According to binary-encounter-Bethe (BEB) theory on G0W0 levels//ωB97X-D3(BJ), gaseous GaH(OMe) (name: hydrido(methoxo)gallium) (remark: not checked against measurements) has a total ionisation cross section σ_ion for 70 eV electrons of 8.63 Å², a total ionisation cross section σ_ion for 100 eV electrons of 8.53 Å², a total ionisation cross section σ_ion for 200 eV electrons of 7.08 Å², a total ionisation cross section σ_ion for 500 eV electrons of 4.44 Å² and a total ionisation cross section σ_ion for 1000 eV electrons of 2.81 Å².
At the binary-encounter-Bethe (BEB) theory on G0W0 levels//ωB97X-D3(BJ) level, gaseous InCl(OtBu) (name: (tert-butoxo)chloroindium) (remark: not checked against measurements) shows a total ionisation cross section σ_ion for 70 eV electrons of 21.1 Å², a total ionisation cross section σ_ion for 100 eV electrons of 20.7 Å², a total ionisation cross section σ_ion for 200 eV electrons of 16.6 Å², a total ionisation cross section σ_ion for 500 eV electrons of 9.93 Å² and a total ionisation cross section σ_ion for 1000 eV electrons of 6.07 Å².
At the binary-encounter-Bethe (BEB) theory on G0W0 levels//ωB97X-D3(BJ) level, gaseous GaMe2(OtBu) (name: (tert-butoxo)dimethylgallium) (remark: not checked against measurements) shows a total ionisation cross section σ_ion for 70 eV electrons of 23.0 Å², a total ionisation cross section σ_ion for 100 eV electrons of 22.5 Å², a total ionisation cross section σ_ion for 200 eV electrons of 18.2 Å², a total ionisation cross section σ_ion for 500 eV electrons of 10.9 Å² and a total ionisation cross section σ_ion for 1000 eV electrons of 6.75 Å².
At the binary-encounter-Bethe (BEB) theory on G0W0 levels//ωB97X-D3(BJ) level, gaseous HfCpH3 (name: (cyclopentadienyl)trihydridohafnium) (remark: not checked against measurements) shows a total ionisation cross section σ_ion for 70 eV electrons of 17.7 Å², a total ionisation cross section σ_ion for 100 eV electrons of 17.0 Å², a total ionisation cross section σ_ion for 200 eV electrons of 13.2 Å², a total ionisation cross section σ_ion for 500 eV electrons of 7.62 Å² and a total ionisation cross section σ_ion for 1000 eV electrons of 4.60 Å².
At the binary-encounter-Bethe (BEB) theory on G0W0 levels//ωB97X-D3(BJ) level, gaseous AlH2(NMe2) (name: (dimethylamido)dihydridoaluminium) (remark: not checked against measurements) shows a total ionisation cross section σ_ion for 70 eV electrons of 12.5 Å², a total ionisation cross section σ_ion for 100 eV electrons of 11.9 Å², a total ionisation cross section σ_ion for 200 eV electrons of 9.18 Å², a total ionisation cross section σ_ion for 500 eV electrons of 5.27 Å² and a total ionisation cross section σ_ion for 1000 eV electrons of 3.16 Å².
At the binary-encounter-Bethe (BEB) theory on G0W0 levels//ωB97X-D3(BJ) level, gaseous BFBr (name: bromofluoroboron) (remark: not checked against measurements) shows a total ionisation cross section σ_ion for 70 eV electrons of 6.82 Å², a total ionisation cross section σ_ion for 100 eV electrons of 6.63 Å², a total ionisation cross section σ_ion for 200 eV electrons of 5.29 Å², a total ionisation cross section σ_ion for 500 eV electrons of 3.14 Å² and a total ionisation cross section σ_ion for 1000 eV electrons of 1.91 Å².
At the binary-encounter-Bethe (BEB) theory on G0W0 levels//ωB97X-D3(BJ) level, gaseous W(O)H2 (name: dihydridooxotungsten) (remark: not checked against measurements) shows a total ionisation cross section σ_ion for 70 eV electrons of 7.74 Å², a total ionisation cross section σ_ion for 100 eV electrons of 7.54 Å², a total ionisation cross section σ_ion for 200 eV electrons of 6.06 Å², a total ionisation cross section σ_ion for 500 eV electrons of 3.61 Å² and a total ionisation cross section σ_ion for 1000 eV electrons of 2.21 Å².
According to binary-encounter-Bethe (BEB) theory on G0W0 levels//ωB97X-D3(BJ), gaseous PCl2(OSiMe3) (name: dichloro(trimethylsiloxy)phosphine) (remark: not checked against measurements) has a total ionisation cross section σ_ion for 70 eV electrons of 24.2 Å², a total ionisation cross section σ_ion for 100 eV electrons of 23.3 Å², a total ionisation cross section σ_ion for 200 eV electrons of 18.1 Å², a total ionisation cross section σ_ion for 500 eV electrons of 10.5 Å² and a total ionisation cross section σ_ion for 1000 eV electrons of 6.29 Å².